Simulation summary

At the rev-vdW-DF2 level, the band of the skeletal bend at CH bonded to two C and Ir (mixed with the antisymmetric Ir-C stretch of CH bonded to two C and Ir; skeletal bend at Ir bonded to four C and O; the 4th highest in wavenumber of 4 such; one mode per cell) at the reacting site after the step O-H* + Ir(MeCp)(chd) → O-Ir(chd)* + MeCpH (chd = 1,3-cyclohexadiene) on α-cristobalite SiO₂(101) surface with 4.9 single silanol groups per nm² (cell covering 1.6 square nanometres) (remark: such values missed their lab check in r2SCAN+rVV10; the product may have lower forms) shows a harmonic frequency of 434 cm-1.

At the DFT (PBEsol) level, the band of the bend of OH bonded to Ga (mixed with the bend of OH bonded to two Zn; one mode per cell) at the reacting site before the step O-SiH2(NEt2)* + H2O → O-SiH2(OH)* + HNEt2 (earlier: SiH2(NEt2)2 binds at O-H and loses NEt2 as HNEt2) on amorphous InGaZnO₄ surface with 6.9 OH groups per nm² (cell covering 1.2 square nanometres) (remark: such values missed their lab check in r2SCAN+rVV10; one small patch, and a learned potential made the glass) shows a harmonic frequency of 830 cm-1.

At the r2SCAN meta-GGA level, the B-S pair (B_Ga–S_N) in α-GaN (charge +1, Cs symmetry, local vibrational mode: the 5th highest of 8, in a phonon gap) (remark: its lab check passed, but had no case like this) shows a harmonic vibrational frequency of 451 cm-1 and a mode wavenumber in the harmonic approximation (defect B as B-10 rather than B-11) of 455 cm-1.

According to HSE06 at r2SCAN's lattice, a H interstitial defect in cuprite Cu₂O (charge +1, Cs symmetry, local vibrational mode: the highest of 6 found about its light atoms, mainly a stretch of O-H) (remark: the structure may be metastable in r2SCAN) has a harmonic vibrational frequency of 3616 cm-1.

According to r2SCAN+rVV10, the band of the antisymmetric C-H stretch of CH3 bonded to three Mo (the higher in wavenumber of 2 such; one mode per cell) at the reacting site after the step AlMe3 → AlMe2* + Me* on Mo(110) (clean) (cell covering 1.1 square nanometres) (remark: such values missed their lab check in r2SCAN+rVV10; the product may have lower forms) has a harmonic frequency of 2861 cm-1, a Morse-estimated fundamental ν01 of 2716 cm-1 and a harmonic wavenumber after deuteration (H → D) of 2108 cm-1.

According to rev-vdW-DF2, the band of the Al-O stretch of OH bonded to two Al (2 modes per cell) at the reacting site after the step O-H* + Si(nPr)Cl3 → O-Si(nPr)Cl2* + HCl on hydroxylated α-Al2O3(0001), with 15.3 bridging OH per nm² (1.4 nm² cell) (remark: such values missed their lab check in r2SCAN+rVV10; the product may have lower forms; less sure, as it couples to atoms that were held) has a mean harmonic wavenumber weighted by IR intensity of 673 cm-1.

According to RPBE at r2SCAN's lattice, the N-Y pair (N_O–Y_Zr) in monoclinic ZrO₂ (#14) (charge +4, at a 3-fold site of O, C1 symmetry, local vibrational mode: the highest of 3, mainly a stretch of O-N) (remark: its lab check passed, but had no case like this; the structure may be metastable in r2SCAN) has a harmonic vibrational frequency of 1296 cm-1.

According to HSE06 at r2SCAN's lattice, the N-vacancy pair (N_P–V_P) in zinc blende InP (charge -1, C1 symmetry, local vibrational mode: the highest of 3) has a harmonic mode frequency ω (64-site supercell, Brillouin zone sampled at one point) of 471 cm-1.